1. bare Si(100), with buckled dimers (p(2×2)), one impact of a neutral 25 eV C atom, incident along the normal, on a line that passes 1.79 Å from Si at the top and 0.84 Å from Si 1.4 Å below the top, slab at 0 K, at the moment of the greatest force on the projectile: r2SCAN+rVV10 on r2SCAN geometries (remark: not checked against measurements; one trajectory, not a mean) potential energy (relative to the slab at rest and the projectile far away) 7.49 eV
2. reconstructed clean β-Si3N4(0001), one impact of a neutral 35 eV Ar atom, incident along the normal, aimed at a point 0.1 Å from the highest atom, which is N, on a line that passes 0.10 Å from N at the top and 1.47 Å from Si 0.6 Å below the top, slab at 0 K, at the moment of the greatest force on the projectile: r2SCAN+rVV10 on r2SCAN geometries (remark: not checked against measurements; one trajectory, not a mean) potential energy (relative to the slab at rest and the projectile far away) 10.08 eV
3. chlorinated m-HfO2(-111) with 2.3 on-top Cl and 6.9 bridge-site Cl per nm², one impact of a neutral 15 eV Ar atom, incident along the normal, aimed at a point 0.1 Å from the middle of the widest gap between the top atoms, on a line that passes 0.14 Å from O 0.6 Å below the top and 1.89 Å from Hf 0.1 Å below the top, slab at 0 K, at the moment of the greatest force on the projectile: PBEsol on r2SCAN geometries (remark: not checked against measurements; one trajectory, not a mean) potential energy (relative to the slab at rest and the projectile far away) 7.88 eV
4. α-cristobalite SiO2(101) slab with 4.9 Si–H units per nm², one impact of a neutral 25 eV Ar atom, incident along the normal, on a line that passes 0.66 Å from H 0.8 Å above the top and 1.16 Å from Si 0.5 Å below the top, slab at 0 K, at the moment of the greatest force on the projectile: r2SCAN meta-GGA (remark: not checked against measurements; one trajectory, not a mean) potential energy (relative to the slab at rest and the projectile far away) 13.52 eV
5. bare W(110), one impact of a neutral 50 eV Ar atom, incident at 30° from the normal, on a line that passes 0.55 Å from W at the top and 0.63 Å from W 2.1 Å below the top, slab at 0 K, at the moment of the greatest force on the projectile: RPBE on r2SCAN geometries (remark: not checked against measurements; one trajectory, not a mean) potential energy (relative to the slab at rest and the projectile far away) 35.53 eV
6. clean Cu(111), one impact of a neutral 35 eV Ar atom, incident along the normal, aimed at a point 0.1 Å from the middle of the widest gap between the top atoms, on a line that passes 1.36 Å from Cu at the top and 1.47 Å from Cu at the top, slab at 0 K, at the moment of the greatest force on the projectile: r2SCAN+rVV10 on r2SCAN geometries (remark: not checked against measurements; one trajectory, not a mean) potential energy (relative to the slab at rest and the projectile far away) 16.40 eV
7. bare Si0.5Ge0.5(100)-p(2×2) with asymmetric dimers, one impact of a neutral 50 eV Ar atom, incident along the normal, on a line that passes 0.68 Å from Ge 4.4 Å below the top and 1.25 Å from Si 5.8 Å below the top, slab at 0 K, at the moment of the greatest force on the projectile: r2SCAN+rVV10 on r2SCAN geometries (remark: not checked against measurements; one trajectory, not a mean) potential energy (relative to the slab at rest and the projectile far away) 32.42 eV
8. monolayer of MoS2, one impact of a neutral 25 eV C atom, incident along the normal, on a line that passes 1.44 Å from S at the top and 1.89 Å from S at the top, slab at 0 K, at the moment of the greatest force on the projectile: RPBE on r2SCAN geometries (remark: not checked against measurements; one trajectory, not a mean) potential energy (relative to the slab at rest and the projectile far away) 2.10 eV